TaSb2N3 in P4/mmm / WC / density of states N(E) averaged over approximately EF ± 0.2 eV: 0.540 states/eV per atom
AgPd3 in No. 65 / DFT (PBEsol) / density of states N(E) averaged over approximately EF ± 0.2 eV: 1.142 states/eV per atom / average Fermi velocity: 3.310 10⁵ m/s / isotropically averaged Drude plasma energy: 6.395 eV / bulk resistivity × MFP, directional mean: 6.374 10⁻¹⁶ Ω m²
NbZrN2 in No. 51, lattice fixed to that of TaNbN2 / MS-B86bl / density of states N(E) averaged over approximately EF ± 0.2 eV: 0.361 states/eV per atom
WPtCu in P4/nmm / DFT (LDA) / density of states N(E) averaged over approximately EF ± 0.2 eV: 0.460 states/eV per atom
Ru2Mo in No. 194 / rSCAN / density of states N(E) averaged over approximately EF ± 0.2 eV: 0.924 states/eV per atom
Co2NbSi2 in I4/mmm, +2.4% biaxial strain in the (100) plane, other dimensions held / SCAN / density of states N(E) averaged over approximately EF ± 0.2 eV: 0.464 states/eV per atom
W3V in No. 225 / WC / density of states N(E) averaged over approximately EF ± 0.2 eV: 0.420 states/eV per atom / average Fermi velocity: 7.050 10⁵ m/s
Y2Co3Al in R-3m / TPSS / density of states N(E) averaged over approximately EF ± 0.2 eV: 0.926 states/eV per atom
Co2ZrLaSi2 in No. 164 / DFT (r2SCAN) / density of states N(E) averaged over approximately EF ± 0.2 eV: 0.727 states/eV per atom
Zr2TiPt in P4/mmm, on the lattice of Zr2TiNi / DFT (PBEsol) / density of states N(E) averaged over approximately EF ± 0.2 eV: 0.886 states/eV per atom / average Fermi velocity: 3.129 10⁵ m/s
TaNb3CN3 in P3m1 / DFT (PBEsol) / density of states N(E) averaged over approximately EF ± 0.2 eV: 0.349 states/eV per atom / Voigt–Reuss–Hill shear modulus: 55.54 GPa / VRH-averaged elastic modulus E: 154.6 GPa / C11: 292.5 GPa / C12: 172.4 GPa / C13: 197.7 GPa
LaYCu2Ga6 in Amm2 / DFT (PBEsol) / density of states N(E) averaged over approximately EF ± 0.2 eV: 0.279 states/eV per atom / Voigt–Reuss–Hill shear modulus: 48.59 GPa / VRH-averaged elastic modulus E: 123.9 GPa / VRH Poisson's ratio: 0.275 / vL (polycrystal): 4.678 km/s / vt (polycrystal): 2.605 km/s